First-principles data

Q: What does WC give for orthorhombic InScN₂ (space group Pmmn, orthorhombic)?
A: The CBM effective mass is 0.82 m₀.

Task: estimate the TPSS result for PbH2CdO2Cl2 (space group P3m1).
Answer: CBM effective mass 0.36 m₀

Q: What does PBEsol+D3(BJ)-ATM give for CsRbTe (space group P4/nmm)?
A: The CBM effective mass is 0.31 m₀.

Task: estimate the GGA-PBEsol result for monoclinic Cd₂Mg₂STe₃ (space group Cm, monoclinic).
Answer: CBM effective mass 0.14 m₀

Task: estimate the r²SCAN result for orthorhombic Pb₃ZrO₈ (space group C222, orthorhombic).
Answer: CBM effective mass 0.28 m₀

Q: What does rSCAN give for cubic AuK₂I (space group Fm3̄m, cubic)?
A: The CBM effective mass is 0.42 m₀.

Task: estimate the r²SCAN result for monoclinic SnSi₃GeO₉ (space group C2, monoclinic).
Answer: CBM effective mass 1.63 m₀

Q: What does r²SCAN give for monoclinic Sr₃Ba₃As₂PBr₃ (space group Cm, monoclinic) (remark: doubtful)?
A: The CBM effective mass is 0.47 m₀.